{"compound": "Mg5Pd6Ga", "space_group": "Immm, No. 71", "method": "DFT (r2SCAN)", "reflectance (450 nm) [%]": 47, "reflectance (550 nm) [%]": 59, "reflectance (633 nm) [%]": 71, "reflectance (650 nm) [%]": 73}
{"compound": "Ba2Se", "space_group": "P-3m1, No. 164", "method": "r2SCAN+rVV10", "reflectance (450 nm) [%]": 15, "reflectance (550 nm) [%]": 11, "reflectance (633 nm) [%]": 11, "reflectance (650 nm) [%]": 10}
{"compound": "MgPt9Zn2", "space_group": "P4/mmm, No. 123", "method": "DFT (r2SCAN)", "reflectance (450 nm) [%]": 64, "reflectance (550 nm) [%]": 66, "reflectance (633 nm) [%]": 63, "reflectance (650 nm) [%]": 63}
{"compound": "TaVC", "space_group": "P3m1, No. 156", "method": "DFT (r2SCAN)", "reflectance (450 nm) [%]": 50, "reflectance (550 nm) [%]": 51, "reflectance (633 nm) [%]": 52, "reflectance (650 nm) [%]": 53}
{"compound": "Sc2WRuC3", "space_group": "Cm, No. 8", "method": "DFT (r2SCAN)", "reflectance (450 nm) [%]": 40, "reflectance (550 nm) [%]": 47, "reflectance (633 nm) [%]": 51, "reflectance (650 nm) [%]": 51}
{"compound": "ScMgPd4Ga2", "space_group": "R-3m, No. 166", "method": "DFT (r2SCAN)", "reflectance (450 nm) [%]": 42, "reflectance (550 nm) [%]": 47, "reflectance (633 nm) [%]": 46, "reflectance (650 nm) [%]": 47}
{"compound": "L21 ScCo2Ge", "method": "DFT (r2SCAN)", "reflectance (450 nm) [%]": 45, "reflectance (550 nm) [%]": 48, "reflectance (633 nm) [%]": 47, "reflectance (650 nm) [%]": 45}
{"compound": "YPt2Zn", "space_group": "Pnma", "method": "DFT (r2SCAN)", "reflectance (450 nm) [%]": 55, "reflectance (550 nm) [%]": 54, "reflectance (633 nm) [%]": 51, "reflectance (650 nm) [%]": 51}
{"compound": "Pd2TiTe6", "space_group": "C2/m, No. 12", "method": "r2SCAN+rVV10", "reflectance (450 nm) [%]": 54, "reflectance (550 nm) [%]": 49, "reflectance (633 nm) [%]": 52, "reflectance (650 nm) [%]": 52}
{"compound": "SrAgIn", "space_group": "Imm2, No. 44", "method": "DFT (r2SCAN)", "reflectance (450 nm) [%]": 60, "reflectance (550 nm) [%]": 64, "reflectance (633 nm) [%]": 63, "reflectance (650 nm) [%]": 62}
{"compound": "Yb7Ni4InGe12", "space_group": "P4/m, No. 83", "method": "DFT (r2SCAN)", "reflectance (450 nm) [%]": 52, "reflectance (550 nm) [%]": 51, "reflectance (633 nm) [%]": 52, "reflectance (650 nm) [%]": 52}
{"compound": "Y4Ru3Ag", "space_group": "P4/mmm, No. 123", "method": "DFT (r2SCAN)", "reflectance (450 nm) [%]": 44, "reflectance (550 nm) [%]": 48, "reflectance (633 nm) [%]": 57, "reflectance (650 nm) [%]": 58}